[HSEsol] KTP-type RTA: formation energy = -2.31 eV/atom
[r²SCAN-L] CdI2-type palladium ditelluride: formation energy = -0.31 eV/atom; vs experiment: formation enthalpy -75.75 kJ/mol, or -0.2617 eV/atom (298.15 K, solution calorimetry)
[r²SCAN+D3] YGG [Ia-3d, No. 230]: formation energy = -2.86 eV/atom
[PBEsol] ZnGdCsTe3 [Cmcm, No. 63]: formation energy = -1.09 eV/atom